{"formula": "γ-polytype InSe (R3m) where Cl occupies 3.12% of the Se sites, dopant density 5.3 × 10²⁰ cm⁻³", "case": "layered bulk crystal, neutral dopants repeated periodically, site touching 3 In in the upper half of its layer along z, lattice constants of the undoped crystal (r2SCAN+rVV10), SOC excluded", "xc": "HSE06 on r²SCAN+rVV10 geometries", "remark": "this method missed its lab check; the sampled k-points may miss some valleys", "m*_opt (electrons) [m_0]": 0.345, "Drude plasma frequency [eV]": 1.46}
{"formula": "a single Nb adatom on Ru(0001), with a full layer of H in fcc hollows", "xc": "rev-vdW-DF2", "remark": "the same calculation in r2SCAN+rVV10 missed its lab check on barriers; the adatom is metastable, as it's lower once it enters or rearranges the surface; it may sink or react before it hops", "adatom migration barrier for hopping in the most favourable direction [eV]": 0.809}
{"formula": "clean NiAl(110) surface after addition of 4.3 Cl/nm²", "case": "recoil ejection of Cl from the surface, kick along the outward normal to the Cl atom, which has 1 Cl-Ni and 1 Cl-Al bonds to the surface and is outermost, 0.92 nm² cell at 0 K", "xc": "PBEsol on r²SCAN geometries", "remark": "not checked against measurements", "energy to remove a neutral Cl atom to infinity without relaxation [eV]": 3.70}
{"formula": "α-cristobalite SiO2(101) with 4.9 single silanols per nm²", "case": "band of the bend of OH bonded to Si (mixed with the Si-O stretch of OH bonded to Si; motion of the slab's own bonds; 2 modes per cell) at the reacting site before the step O-H* + SiMe3(OEt) → O-SiMe2(OEt)* + CH4, 1.6 nm² cell", "xc": "r²SCAN+rVV10", "remark": "not checked against measurements", "absolute IR intensity A per cell (E-field perpendicular to the surface) [km/mol]": 1.9}
{"formula": "clean Mo(110) surface", "case": "band of the W-C stretch of C bonded to three Mo, O and W (one mode per cell) at the reacting site after the step W(CO)6 → W(CO)5* + CO*, A_cell = 1.1 nm²", "xc": "PBEsol", "remark": "the product may have lower forms", "average length of the bonds undergoing the stretching vibration [Å]": 2.130}
{"formula": "Co_i in amorphous Zn2SiO4", "case": "q = -1, midgap Fermi level, mean over the most stable site in each supercell", "xc": "r2SCAN", "remark": "not checked against measurements; a learned potential made the glass", "insertion energy relative to bulk Co [eV]": 2.94, "E_sol vs. isolated Co atom [eV]": -1.69}
{"formula": "Si(111)-2×2 with adatoms plus rest atoms, clean", "case": "C atom (bonded to H and 2 C) of intact adsorbed acetylacetone (enol), surface concentration Γ = 0.65 nm⁻²", "xc": "r²SCAN+rVV10", "remark": "the real surface's full reconstruction is left out; at best metastable, as a reacted form is lower", "bond distance R(C–H) [Å]": 1.09, "C-C bond length (min) [Å]": 1.34, "largest bonded C–C distance [Å]": 1.50, "height relative to the topmost heavy atom of the surface before adsorption [Å]": 1.5}
{"formula": "cyclo[CCHCH(O)CHCH]_ad → CHCCHCHCHO_ad on the (111) surface of Pt", "xc": "rev-vdW-DF2", "remark": "this method missed its lab check", "activation energy from the adsorbed reactant [eV]": 0.82}
{"formula": "TiN(111) with a full layer of NH in place of the next N layer", "case": "band of the skeletal bend at Mo bonded to Cl, N and two O (one mode per cell) at the reacting site after the step N-H* + MoO2Cl2 → N-MoO2Cl* + HCl, A_cell = 0.9 nm²", "xc": "r²SCAN+rVV10", "remark": "not checked against measurements; an idealized termination; the product may have lower forms", "absolute IR intensity A per cell (E-field perpendicular to the surface) [km/mol]": 1.3}
{"formula": "amorphous Ni50Ta50 with one Ni atom replaced by Li", "case": "site average", "xc": "RPBE on r²SCAN geometries", "remark": "the same calculation in r2SCAN missed its lab check; a learned potential made the glass; some hops end in hardly any well; only 2 sites gave a value; sites were chosen for an easy hop of the host's atom", "Ea(vacancy hop) − Ea(Ni self-hop), from barrier difference minus vacancy binding [eV]": -0.08}
{"formula": "the aqueous cleavage of the Si-O bond of Si(OH)-O at a corner of the cube Si8O12, whose other corners bear H (a cluster model of SiO2) by water (helped by H3PO4)", "case": "3 further explicit waters, etchant at 1 mol/L, associative path", "xc": "ωB97M-V/C-PCM//B3LYP-D4", "remark": "this method missed its lab check; in ωB97M-V/SMD it lies below a neighboring minimum, so is no barrier from that side", "Gibbs energy change at 25 °C on going from the separated reactants to transition state 1 (Si-O formation accompanied by 2 H transfers) [kJ mol⁻¹]": 91.7}
{"formula": "bare wurtzite ZnO(10-10)", "case": "ordered monolayer of the thiol C12H23F3S (R-SH → RS* + H*, R = 12,12,12-trifluorododecyl, H* on a surface anion), 2.39 molecules per nm², 2 per cell", "xc": "optB88-vdW on rev-vdW-DF2 geometries", "remark": "not checked against measurements", "energy change per molecule on reaction of the gas with the uncoated surface (negative if energy is released) [eV]": -3.23}
{"formula": "Mg→Al substitution (Mg in place of Al) at the Σ3 (111)[1-10] symmetric tilt GB in CsCl-structure IrAl", "case": "solute coverage of one atom per 0.62 nm²", "xc": "PBEsol", "remark": "not checked against measurements", "energy of the solute at its most stable segregation site minus that on a substitutional site in bulk IrAl [eV]": -0.11}
{"formula": "dititanium nitride (Ti2N)", "sg": "P42/mnm", "case": "Cl hopping between interstitial positions, in its equilibrium configuration Cl kicks out a host N atom and occupies its site", "xc": "RPBE on rescaled r²SCAN geometries", "remark": "not checked against measurements; the lowest interstitial has a host atom off its site, which may take a high barrier to reach; in the undisturbed crystal it would dissolve less, bind to vacancies more strongly and perhaps move faster; reaching this path from the most stable site may cost more", "migration energy for three-dimensional diffusion excluding zero-point energy [eV]": 2.48, "3D diffusion barrier with r2SCAN zero-point correction [eV]": 2.47}
{"formula": "amorphous In-Zn oxide (In:Zn = 1:2)", "case": "O atom (bonded to 2 In and 2 Zn at 1.94 to 2.41 Å), defect-free, quenched sample 4", "xc": "r2SCAN", "remark": "such values missed their lab check; a learned potential made the glass", "C_Q (e²qQ/h) of ¹⁷O [MHz]": -2.46, "electric field gradient asymmetry parameter": 0.62}
{"formula": "added fluorine atom in amorphous TaC", "case": "averaged over cells, excluding ZPE", "xc": "RPBE on rescaled r²SCAN geometries", "remark": "not checked against measurements; a site's energy may be too low, if the glass itself settled; a most stable site has a host atom moved to another place, and a lower one may have been missed; an unconverged hop may be higher; leaves out a cell with no converged saddle; for H in metallic glasses such barriers are mostly above the measured ones; a learned potential made the glass", "activation energy for diffusion Qd [eV]": 3.13}
{"formula": "reaction SiH3Cl* → SiH3* + Cl* on Si-terminated MnP-type RhSi(011) (axes b < a < c) precovered with 4.4 CH2CHCH2 per nm²", "case": "lateral cell area: 1.58 nm²", "xc": "harmonic transition-state theory on rev-vdW-DF2", "remark": "this method missed its lab check on clean surfaces' barriers; the layer rearranges into a higher form than its reference, and a lower one may exist; the path may rise further; only an estimate, as no saddle converged", "log10 of the reverse rate constant in s⁻¹ at 300 °C, per site at unit coverages": -0.4, "log10(sr) at 300 °C, with sr the reactive sticking coefficient without blocking by the layer": -12.4}
{"formula": "product complex of the gas-phase abstraction Sc(N(CH3)2)3 + NH2 → Sc(CH3NCH2)(N(CH3)2)2 + NH3", "case": "doublet spin state", "xc": "ωB97X-D3(BJ)", "length of the C–H bond that is cleaved in the reaction [Å]": 4.22, "Mayer bond index of the C-H bond that the reaction cleaves": 0.00, "N-H internuclear distance for the bond formed in going from reactants to products [Å]": 1.02, "Mayer bond order of the new N–H bond made by the reaction": 0.96}
{"formula": "monoclinic ZrO2", "sg": "P21/c", "case": "Ti on Zr's site next to Y on Zr's site, charge -1", "xc": "r2SCAN", "remark": "such values missed their lab check", "initial-state O 1s core-level shift ΔEB with respect to the perfect crystal for the atom at 3.1 Å from the defect centre [eV]": -0.39, "initial-state O 1s BE shift vs. pristine bulk (one atom at 3.2 Å from the defect center, lower-valued of 2 distinct environments there) [eV]": -0.54, "initial-state O 1s core-level shift (CLS, binding-energy scale) from pristine bulk for one atom in the shell 3.2 Å from the defect center, higher in value of the shell's 2 site classes [eV]": -0.16, "initial-state O 1s core-level shift ΔEB with respect to the perfect crystal for the atom at 3.6 Å from the defect centre [eV]": -0.14, "initial-state O 1s core-level shift ΔEB with respect to the perfect crystal for the atom at 3.8 Å from the defect centre [eV]": -0.35, "initial-state O 1s core-level shift ΔEB with respect to the perfect crystal for the atom at 4.1 Å from the defect centre [eV]": -0.22}
{"formula": "h-BN", "sg": "P63/mmc", "case": "C on N's site next to C on N's site, at the measured lattice, charge -1, spin 1/2, about C2v symmetry, nucleus: B with 2 N at 1.45 to 1.46 Å and 1 C at 1.50 Å, 1.5 Å from the atom with the most spin, mean of 2 alike", "xc": "r²SCAN on HSE06 geometries", "nuclear quadrupole coupling constant of ¹¹B [MHz]": 4.16, "spin density integrated over the atom's Voronoi cell [electrons]": 0.050}
{"formula": "S-doped 2H-WSe2 (P63/mmc, 6.25% of Se sites substituted, 2.0×10²¹ cm⁻³)", "case": "bulk layered material, ordered neutral dopants, lattice constants fixed at pristine r2SCAN+rVV10 values, SOC neglected", "xc": "r²SCAN on r²SCAN+rVV10 geometries", "remark": "not checked against measurements", "EV(doped) − EV(undoped) with the host cores aligned [eV]": 0.016, "retained spectral weight at the valence band maximum (VBM) [%]": 100, "percentage contribution of sulfur to the valence band maximum (VBM) [%]": 2.4, "CBM shift upon doping, with host-core alignment [eV]": 0.016, "remaining spectral weight at the bottom of the conduction band [%]": 97, "S character of the CBM [%]": 1.4}
{"formula": "IGZO (InGaZnO4)", "sg": "P2/m", "case": "defect pair of a Zn antisite on the Ga site and a W dopant on an In site, Ga and Zn ordered in rows, charge 0, spin 1, on the In site with 6 O at a mean 2.19 Å, about Cs symmetry, nucleus: O with 1 W at 2.03 Å, 1 Zn at 2.05 Å and 2 In at 2.19 to 2.24 Å, 2.03 Å from the atom with the most spin, mean of 2 alike", "xc": "DD-PBE0 on HSE06 geometries", "remark": "sensitive to the k-mesh", "a_iso(¹⁷O) [MHz]": -1.06, "uniaxial hyperfine constant b of the oxygen-17 nucleus (A∥ = a + 2b) [MHz]": -2.64, "nuclear quadrupole coupling constant of ¹⁷O [MHz]": 0.72, "spin density integrated over the atom's Voronoi cell [electrons]": 0.049}
{"formula": "wurtzite aluminum nitride", "sg": "P63mc", "case": "Cr dopant on an Al site, defects with charge -1 and 4 unpaired electrons, no phonon scattering by free carriers, mean over crystal directions", "xc": "PBEsol (partly with r²SCAN force constants) + T-matrix and Boltzmann transport", "remark": "the same calculation in r2SCAN missed its lab check on dopants that give free carriers; the defect's scattering is probably a little low; leaves out scattering by the defect's spin or reorientation; sensitive to a small gap between the defect's levels", "κph (T = 300 K, n_def = 1 × 10¹⁷ cm⁻³) [W/(m K)]": 311, "lattice thermal conductivity (LTC) with 1 × 10^18 defects/cm^3 at T = 300 K [W/(m K)]": 297, "300 K lattice thermal conductivity at a defect density of 1E19 cm-3 [W/(m K)]": 239, "lattice heat conductivity for 1 × 10²⁰ defects per cubic centimetre at 300 K [W/(m K)]": 115, "phonon heat conductivity for 1 × 10²¹ defects per cubic centimeter at 300 K [W/(m K)]": 33.4}
{"formula": "rutile TiO2", "sg": "P42/mnm", "case": "Pt on Ti's site, net spin 0 μB at charge 0 and 1 μB at charge -1", "xc": "HISS", "remark": "depends on the cell's size", "configuration coordinate displacement ΔQ for the 0/-1 transition [amu^½ Å]": 1.25, "largest atom displacement on changing charge state, 0/-1 [Å]": 0.15}
{"formula": "α-alumina", "case": "defect pair of a Ga dopant on an Al site and a C dopant on an Al site, charge +3, spin 1, about C1 symmetry, nucleus: Ga with 5 O at 1.84 to 2.11 Å, part of the defect, 3.36 Å from the atom with the most spin", "xc": "PBEsol on HSE06 geometries", "remark": "the isotropic part lacks core polarization", "isotropic hyperfine parameter a(⁶⁹Ga) [MHz]": -7.76, "axial hyperfine coupling constant b of ⁶⁹Ga (with A∥ = a + 2b) [MHz]": 0.55}
{"formula": "a Ga vacancy near the interface of pseudomorphic Al0.5Ga0.5N on GaN(0001)", "case": "1.0 Å into the Al0.5Ga0.5N from interface 2, the N face, (000-1), of GaN against Al0.5Ga0.5N, at a site bonded to 4 N", "xc": "r2SCAN", "remark": "one site in one model; one charge is only metastable; the defect moves or rebonds away from this site; a broken-symmetry spin state; the same calculation in HSE06 missed its lab check", "thermodynamic charge transition level ε(+2/+1) referenced to the GaN valence band maximum [eV]": -0.58}
{"formula": "Rh(MeCp)(chd) adsorbed on Rh(211) precovered with 7.9 NH per nm²", "case": "1.78 nm² cell, chd: 1,3-cyclohexadiene", "xc": "rev-vdW-DF2", "maximum Rh-C bond length within the adsorbate [Å]": 2.30, "max. C-C bond length (adsorbate) [Å]": 1.54}
{"formula": "3C polytype of SiC (F-43m) with manganese substituting for 3.12% of the silicon at a dopant density of 1.5×10²¹ cm⁻³", "case": "neutral dopants in a periodic supercell, undoped r2SCAN lattice parameters, without SOC", "xc": "r2SCAN", "remark": "not checked against measurements", "calculated mean energy of the second-lowest spin-majority Mn d level within the gap, measured from the valence-band maximum [eV]": 1.56, "calculated bottom of the second-lowest majority-spin Mn d level in the gap (above the valence band edge) [eV]": 1.51, "calculated top of the second-lowest majority-spin Mn d level in the gap (above the valence band edge) [eV]": 1.63, "filling of the second-lowest spin-majority Mn d state in the bandgap [%]": 2.0, "share on Mn of the second-lowest majority-spin Mn d level in the gap [%]": 45}
{"formula": "Si0.75Ge0.25(110)/SiO2 heterostructure with the Si0.75Ge0.25 epitaxially strained to Si", "case": "O atom (bonded to 2 Si at 1.62 to 1.66 Å with an angle of 142°; 3.3 Å from the defect's centre; 0.9 Å into the amorphous SiO2 from the interface) at a Si dangling bond (backed by three Si, a centre of the Pb family) (charge 0; spin moment 1 μB; 0.8 Å into the Si0.75Ge0.25 from the interface) in a stack", "xc": "PBEsol ΔSCF on HSE06 geometries", "remark": "atoms' shifts narrowly missed their lab check; one small model of the interface; the mean of any spin-split line", "change in the same atom's O 1s binding energy on introducing the defect [eV]": -0.02}
{"formula": "amorphous In-Ga oxide (In:Ga = 3:1)", "case": "O atom (bonded to 4 In; 3.75 Å from the defect) at an O vacancy (charge +2; the missing O was bonded to 4 In; nearest metals In at 2.2 Å, In at 2.4 Å, In at 2.7 Å, In at 2.7 Å and In at 3.3 Å)", "xc": "LAK on r²SCAN geometries", "remark": "such values missed their lab check; a learned potential made the glass; includes a lasting rearrangement of the glass", "C_Q (e²qQ/h) of ¹⁷O [MHz]": -2.48}
{"formula": "Si substituting for Mo at the coincidence interface of tetragonal MoSi2(110) with O-terminated α-quartz SiO2(0001)", "case": "substituting on the most compressed Mo site, one antisite atom per 1.59 nm², matched at 9:7 surface cells, rotated by 19°, SiO2 strained by 4.4% and 4%", "xc": "r2SCAN", "remark": "not checked against measurements; an idealized interface, with no sites tried inside the SiO2; the partner has distorted", "ΔE_seg from a substitutional site in bulk MoSi2 (negative = attractive) [eV]": -2.51}
{"formula": "Zn-substituted BAs (F-43m, B-site dopant fraction 3.12%, dopant concentration 1.1×10²¹ cm⁻³)", "case": "neutral dopants in a periodic supercell, undoped r2SCAN lattice parameters, without SOC", "xc": "TASK on r²SCAN geometries", "remark": "the same calculation in HSE06 missed its lab check", "calculated shift in bandgap energy from the undoped to the doped crystal (host-like band edges) [eV]": -0.167}